LDA run on ordered WS0.5Se1.5 in P3m1, #156 finished: theoretical bandgap = 0.7 eV
PBEsol run on SrCoCO2 in P4/mmm, #123 finished: theoretical bandgap = 0.0 eV
PBE0 run on ordered CuCl0.5I0.5 in P3m1, #156 finished: theoretical bandgap = 2.3 eV
AM05 run on ordered W0.5Mo0.5N in Pnnm, #58 finished: theoretical bandgap = 0.0 eV
PBE+D3(BJ) run on Bi6Te5Se in P3m1, #156, uniaxial [1-100] strain of +1% (remark: doubtful: the gap is so narrow that the bands may be crossed or inverted) finished: theoretical bandgap = 0.1 eV
HSE06@PBE run on ordered Ge0.3Si0.7 in Cm, #8, uniaxial [100] strain of +2.4% finished: theoretical bandgap = 0.9 eV [experiment: Ge0.3Si0.7 (alloy, amorphous): optical gap 1.5 eV (film, hydrogenated (a-Si1-xGex:H))]
PBE+D3(BJ) run on BiSb3S2Te4 in R3m, #160, (001) biaxial strain, ε∥ = +2.4%, ε⊥ = 0 (remark: doubtful: the gap is so narrow that the bands may be crossed or inverted) finished: theoretical bandgap = 0.0 eV
HSE06@PBE run on Si3GeO8 in R-3, -1.5% biaxial strain in the (0001) plane finished: theoretical bandgap = 5.3 eV
PBE run on ordered Hf0.75Zr0.25O2 in Amm2, #38 finished: theoretical bandgap = 4.4 eV
HSE06@PBE run on GeSiN2O in Cm, #8 finished: theoretical bandgap = 4.9 eV
PBEsol run on TiSiC2 in P63mc, on the lattice of HfSiC2 finished: theoretical bandgap = 1.2 eV
vdW-DF-cx run on ordered Sn0.5Si0.5O2 in C2, #5, +3% isotropic strain within the (100) plane finished: theoretical bandgap = 2.3 eV